Crystal & Space group & Case & Method & Result \\
\hline
In1 Se1 & - & free-standing 2D crystal, bilayer, 180° twist, Se above a hollow site & HSE06 & theoretical band gap 1.71 eV \\
Ge1 Hf1 Si1 & #22 & - & LDA & density of states within about 0.4 eV of the Fermi energy 0.328 states/eV per atom \\